{"formula": "Cr6C2N", "sg": "P-31m", "xc": "r²SCAN", "mean Bader basin volume (Cr) [Å³]": 10.5, "mean Bader basin volume (C) [Å³]": 9.9, "mean Bader basin volume (N) [Å³]": 9.5}
{"formula": "YAgW2O8 (yttrium silver tungsten oxide)", "sg": "P1, no. 1", "xc": "r²SCAN shifted to the HSE06 gap", "onset of direct absorption at 1 per μm [eV]": 3.68, "calculated onset above band gap [eV]": 0.19, "onset of direct absorption at 10 per μm [eV]": 4.22, "direct absorption at 589 nm [per μm]": 0.00, "efficiency of an ideal solar cell 0.5 μm thick by direct absorption [%]": 0.6}
{"formula": "RuAl3 intermetallic", "sg": "P42/mnm, no. 136", "xc": "r²SCAN", "electron density of states mass [m_e]": 1.2, "effective density of conduction states at 300 K [per cm³]": 3.3e+19, "distance to the next conduction band [eV]": 0.04, "hole mass [m_e]": 0.52, "hole density of states mass [m_e]": 1.4, "effective density of valence states at 300 K [per cm³]": 4e+19}
{"formula": "Sr2FeF7 (strontium iron fluoride)", "sg": "P21/c, no. 14", "xc": "r²SCAN+U", "net magnetic moment [μB/atom]": 0.00}
{"formula": "La4CoRh intermetallic", "sg": "C2/m, no. 12", "xc": "r²SCAN", "elastic constant (C46) [GPa]": 5.4}
{"formula": "Ca1 O6 P2 Rb2", "sg": "R-3m, no. 166", "xc": "r²SCAN shifted to the HSE06 gap", "onset of direct absorption at 1 per μm [eV]": 7.44, "calculated onset above band gap [eV]": 1.05, "onset of direct absorption at 10 per μm [eV]": 7.71, "direct absorption at 589 nm [per μm]": 0.00, "efficiency of an ideal solar cell 0.5 μm thick by direct absorption [%]": 0.0}
{"formula": "La2 O9 Si3", "sg": "C2/m, no. 12", "xc": "r²SCAN", "bulk modulus [GPa]": 169}
{"formula": "CsAg2I2Cl", "sg": "Cmcm", "xc": "r²SCAN+rVV10", "electrons per atom (filled shells, Cl 3p)": 5.6, "band centre from the valence band top (filled shells, Cl 3p) [eV]": -2.82}
{"formula": "ScTaAl2 intermetallic", "sg": "P4/mmm, no. 123", "xc": "r²SCAN", "remark": "metallic, and in good metals electrons carry most of the heat", "bulk over shear modulus": 1.52, "longitudinal sound speed [km/s]": 5.80, "transverse sound speed [km/s]": 3.43, "mean sound speed [km/s]": 3.80, "Debye temperature [K]": 434, "minimum lattice thermal conductivity [W/(m K)]": 1.0}
{"formula": "K2NpSnO6 (potassium neptunium tin oxide)", "sg": "Fm-3m, no. 225", "xc": "r²SCAN", "nearest neighbours (Np–O) [Å]": 2.06, "nearest neighbours (Sn–O) [Å]": 2.07, "nearest neighbours (K–O) [Å]": 2.92}
{"formula": "Sc4CoPd2 intermetallic", "sg": "R-3m, no. 166", "xc": "r²SCAN", "net magnetic moment [μB/atom]": 0.00}
{"formula": "arsenic trisulfide", "sg": "C2/m, no. 12", "xc": "r²SCAN+rVV10", "elastic constant (C11) [GPa]": 21.8, "elastic constant (C12) [GPa]": 14.6, "elastic constant (C13) [GPa]": 9.0, "elastic constant (C22) [GPa]": 123, "elastic constant (C23) [GPa]": 26.3, "elastic constant (C33) [GPa]": 43.2}
{"formula": "As2 Cu1 Gd2 O2 Zn1", "sg": "P-4m2, no. 115", "xc": "r²SCAN", "volume [Å³/atom]": 17.1}
{"formula": "Nb5Te4 (niobium telluride)", "sg": "I4/m, no. 87", "xc": "r²SCAN", "field gradient Vzz (Te) [×10²¹ V/m²]": 8.46, "field gradient's asymmetry (Te)": 0.41}
{"formula": "SrAuCrTe3 (strontium gold chromium telluride)", "sg": "P21/m, no. 11", "xc": "r²SCAN+rVV10", "volume [Å³/atom]": 27.2}
{"formula": "C1 Ge2 Mn2 Y2", "sg": "C2/m, no. 12", "xc": "r²SCAN", "largest spin moment within a sphere [μB]": 2.70}
{"formula": "BaNbF6", "sg": "R-3m", "xc": "r²SCAN", "magnetisation [T]": 0.096}
{"formula": "Mg(H2PO2)2·6H2O", "sg": "P42/nmc, no. 137", "xc": "HSE06", "calculated least direct gap [eV]": 7.42, "calculated band gap with spin-orbit coupling [eV]": 7.31}
{"formula": "LiZr2Te4 (lithium zirconium telluride)", "sg": "C2/m, no. 12", "xc": "r²SCAN+rVV10", "volume [Å³/atom]": 27.6}
{"formula": "Ba2MgAg3As4 (barium magnesium silver arsenide)", "sg": "P-4m2, no. 115", "xc": "r²SCAN", "states at the Fermi level [per eV per atom]": 0.16}
{"formula": "YMn2S4 (yttrium manganese sulfide)", "sg": "P-1, no. 2", "xc": "r²SCAN shifted to the HSE06 gap", "refractive index at long wavelengths": 2.75, "electronic permittivity": 7.54, "refractive index at 589 nm": 2.81, "birefringence at long wavelengths": 0.323, "birefringence at 589 nm": 0.419, "onset of direct absorption at 1 per μm [eV]": 1.36}
{"formula": "Fr2MnBr5 (francium manganese bromide)", "sg": "I4mm, no. 107", "xc": "r²SCAN+U+rVV10 shifted to the HSE06 gap", "refractive index at long wavelengths": 2.02, "electronic permittivity": 4.06, "refractive index at 589 nm": 1.74, "birefringence at long wavelengths": 0.262, "birefringence at 589 nm": 0.326, "onset of direct absorption at 1 per μm [eV]": 1.60}
{"formula": "YIn2GaS6 (yttrium indium gallium sulfide)", "sg": "C2/c, no. 15", "xc": "r²SCAN+rVV10", "field gradient Vzz (Ga) [×10²¹ V/m²]": -5.59, "field gradient's asymmetry (Ga)": 0.45, "quadrupole coupling size (Ga) [MHz]": 23.1, "highest NQR line (Ga) [MHz]": 11.9}
{"formula": "AgCoF3 (silver cobalt fluoride)", "sg": "P-1, no. 2", "xc": "r²SCAN+U shifted to the HSE06 gap", "refractive index at long wavelengths": 1.63, "electronic permittivity": 2.67, "refractive index at 589 nm": 1.66, "birefringence at long wavelengths": 0.005, "birefringence at 589 nm": 0.005, "Abbe number": 35}
{"formula": "Zr5Bi intermetallic", "sg": "Cmmm, no. 65", "xc": "r²SCAN", "nearest neighbours (Zr–Bi) [Å]": 3.11, "nearest neighbours (Zr–Zr) [Å]": 3.11}
{"formula": "La2Ag3Au4", "sg": "Fmmm", "xc": "r²SCAN", "electrons per atom (filled shells, Au 5d)": 9.6, "band centre from the Fermi level (filled shells, Au 5d) [eV]": -4.60}
{"formula": "Cl7 Fe1 S1", "sg": "P21/c, no. 14", "xc": "HSE06", "calculated band gap [eV]": 3.64}
{"formula": "Br4 Cl2 Cs2 Mn1", "sg": "I4/mmm, no. 139", "xc": "r²SCAN+U+rVV10", "quadrupole coupling size (Mn) [MHz]": 7.14, "highest NQR line (Mn) [MHz]": 2.14, "field gradient Vzz (Br) [×10²¹ V/m²]": 43.0, "field gradient's asymmetry (Br)": 0.01, "quadrupole coupling size (Br) [MHz]": 321, "highest NQR line (Br) [MHz]": 161}
{"formula": "H1 La1 Li1 Sb1", "sg": "P4/nmm, no. 129", "xc": "r²SCAN", "band centre from the valence band top (filled shells, Sb 5p) [eV]": -2.23, "electrons per atom (filled shells, H 1s)": 1.1, "band centre from the valence band top (filled shells, H 1s) [eV]": -4.61}
{"formula": "BaNiCuAl5", "sg": "Imm2", "xc": "r²SCAN", "shear modulus [GPa]": 59.5, "Young's modulus [GPa]": 141, "Poisson ratio": 0.19, "density [g/cm³]": 4.43, "hydrostatic bulk modulus [GPa]": 74.4, "universal anisotropy index": 0.17}
{"formula": "Li6RuN4", "sg": "P42/nmc", "xc": "r²SCAN", "electron density of states mass [m_e]": 3.0, "effective density of conduction states at 300 K [per cm³]": 1.3e+20, "distance to the next conduction band of its spin [eV]": 0.45, "hole mass [m_e]": 3.7, "hole density of states mass [m_e]": 3.7, "effective density of valence states at 300 K [per cm³]": 1.8e+20}
{"formula": "C2 Na1 O6 Ru1", "sg": "R-3, no. 148", "xc": "r²SCAN shifted to the HSE06 gap", "refractive index at 589 nm (across c)": 2.15, "refractive index at 589 nm (along c)": 1.69}